Simulation summary

| crystal | method | remark | result |
|---|---|---|---|
| homogeneous gas reaction in which Ga(CH<sub>3</sub>)<sub>3</sub> and AlI<sub>3</sub> swap ligands to yield Ga(CH<sub>3</sub>)<sub>2</sub>I and Al(CH<sub>3</sub>)I<sub>2</sub> | PBE0-D3(BJ)//ωB97X-D3(BJ) | not checked against measurements | 298 K reaction enthalpy -28.9 kJ/mol |
| gas-phase reaction Nb(OEt)5 + H2O → Nb(OH)(OEt)4 + EtOH | ωB97M-V//PBE0-D3(BJ) | not checked against measurements | ΔH_298K for the reaction 9.9 kJ/mol; Gibbs energy change on reaction at 298 K and 1 bar 2 kJ/mol; Gibbs energy change on reaction at 500 K and 1 bar -6 kJ/mol; Gibbs energy change on reaction at 700 K and 1 bar -14 kJ/mol |
| the gas-phase reaction Al(CH3CH(CH2)CH3)F2 → Al(CH3CHCH2)F2 + CH3 | r2SCAN-D4//PBE0-D3(BJ) | not checked against measurements | ΔH_298K of reaction 297.9 kJ/mol |
| the gas-phase reaction HfCp2Me2 + HF → HfCpMe2F + CpH | CCSD(T)//PBE0-D3(BJ) | not checked against measurements | ΔH_298K for the reaction -24.8 kJ/mol |